DFT results

Q: What does r2SCAN+rVV10 give for K3HoBr6 [P2_1/c] (remark: 4f levels left out)?
A: The distance to the convex hull is 11 meV per atom and the D_calc is 3.69 g/cm³.

Task: estimate the r2SCAN+rVV10 result for C14H22Cu3O16S2 [P-1].
Answer: C45 4.0 GPa, C46 1.5 GPa and C56 3.1 GPa

Task: estimate the r2SCAN result for CaAg3Au2 [C2/m].
Answer: ρλ along the worst axis 26.5 ×10⁻¹⁶ Ω m²

Q: What does r2SCAN+rVV10 shifted to the HSE06 gap give for epsilon-GaTe [P-6m2]?
A: The calculated onset energy in excess of the band gap E_g is 0.89 eV, the absorption threshold for vertical transitions at α = 10 μm⁻¹ is 2.91 eV, the direct absorption coefficient at 589 nm is 1.2 per μm and the ideal solar conversion efficiency of a 0.5 micron thick PV cell without phonon-assisted absorption is 14.2 %.

Task: estimate the r2SCAN result for Cu3AuIn [Imma].
Answer: unscreened Drude plasma frequency ħω_p 7.17 eV, lowest bare plasma energy over all polarisations 6.62 eV, first (lowest) plasmon energy 11.12 eV, negative of the ratio of the real to the imaginary part of the permittivity at 633 nm 0.92, solar absorptivity of the opaque material 24 % and fraction of daylight transmitted by a 10-nm-thick film 34 %

Q: What does r2SCAN give for Ti6Ni5Rh [C2/m]?
A: The PDOS(E_F) of titanium 3d orbitals per eV per atom of Ti is 1.21, the PDOS(E_F) of nickel 3d orbitals per eV per atom of Ni is 0.56 and the PDOS(E_F) of rhodium 4d orbitals per eV per atom of Rh is 0.27.

Q: What does r2SCAN+U+rVV10 give for CuF2·2H2O [C2/m]?
A: The electric field gradient V_zz at F is 7.78 ×10²¹ V/m² and the fluorine electric field gradient (EFG) asymmetry parameter is 0.10.

Q: What does r2SCAN shifted to the HSE06 gap give for K3Ac2PuO6 [C2/m]?
A: The calculated onset energy in excess of the band gap E_g is 0.33 eV, the absorption threshold for vertical transitions at α = 10 μm⁻¹ is 5.79 eV, the direct absorption coefficient at 589 nm is 0.00 per μm and the ideal solar conversion efficiency of a 0.5 micron thick PV cell without phonon-assisted absorption is 9.1 %.

Q: What does r2SCAN give for SrSc2Ni3 [P4/mmm]?
A: The unscreened Drude plasma frequency ħω_p is 5.02 eV, the lowest bare plasma energy over all polarisations is 4.11 eV, the first (lowest) plasmon energy is 11.81 eV, the negative of the ratio of the real to the imaginary part of the permittivity at 633 nm is 0.29, the solar absorptivity of the opaque material is 40 % and the fraction of daylight transmitted by a 10-nm-thick film is 41 %.

Q: What does r2SCAN give for the Mössbauer hyperfine parameters of 155Gd in triclinic KGdMo2O8?
A: The Gd IS (vs. SmPd3 source) is 0.58 mm/s, the eQV_zz(Gd) is -2.44 mm/s, the electric field gradient V_zz at Gd is -5.53 ×10²¹ V/m² and the gadolinium electric field gradient (EFG) asymmetry parameter is 0.62.

Task: estimate the r2SCAN result for SrCu2P2 [I4/mmm].
Answer: density of states at the Fermi energy 0.21 per eV per atom

Task: estimate the r2SCAN result for Bi5Rh2O12 [C2/m].
Answer: volume-specific absorption cross-section σ_abs/V of a small sphere in H₂O (400–700 nm) 5.8 μm²/μm³ and volume-specific absorption cross-section σ_abs/V of a small sphere in H₂O (700–1350 nm) 12 μm²/μm³

Q: What does r2SCAN give for ThMgPd2Ge2 [P-3m1]?
A: The atomic volume is 18.9 Å³/atom.

Q: What does r2SCAN+rVV10 give for TlYSeS [P6_3mc]?
A: The electric field gradient V_zz at Tl is -7.92 ×10²¹ V/m², the thallium electric field gradient (EFG) asymmetry parameter is 0.00, the electric field gradient V_zz at Y is 1.41 ×10²¹ V/m², the yttrium electric field gradient (EFG) asymmetry parameter is 0.00, the electric field gradient V_zz at Se is 3.05 ×10²¹ V/m² and the selenium electric field gradient (EFG) asymmetry parameter is 0.00.

Task: estimate the r2SCAN+rVV10 result for CeHg3Se2F6 [C2/m].
Answer: number of electrons in occupied 5d states per Ce atom 1.2, mean energy of the filled cerium 5d states measured from the valence band edge -3.91 eV, number of electrons in occupied 4f states per Ce atom 0.8, mean energy of the filled cerium 4f states measured from the valence band edge -2.50 eV, number of electrons in occupied 5d states per Hg atom 9.9 and mean energy of the filled mercury 5d states measured from the valence band edge -5.49 eV

Task: estimate the r2SCAN+rVV10 result for BaCaAsCl [R3m].
Answer: distance to the convex hull 60 meV per atom, atomization energy per atom 4.16 eV per atom and D_calc 3.85 g/cm³